[PET-OMat-S (machine-learned potential)] Mg5Ta3N8 (R-3m), neutral Mg vacancy (site 2 of 3), 32-atom cell, from the pure elements: formation energy = 2.92 eV